Calculated properties

| Formula | Symmetry | Case | Theory | Result |
|---|---|---|---|---|
| TiTaSi4(010) surface | Amm2, No. 38 | 7.1 Å thick | PW91 | density of electronic states g(E) within roughly 0.2 eV on either side of the Fermi level 0.456 states/eV per atom |
| clinopyroxene magnesium metagermanate(001) surface | C2/c, No. 15 | 10.2 Å thick | DFT (PBEsol) | average nearest-neighbor distance ⟨dNN⟩ 1.807 Å; film thickness (nucleus to nucleus) 9.068 Å; minimum nearest-neighbour distance 1.721 Å |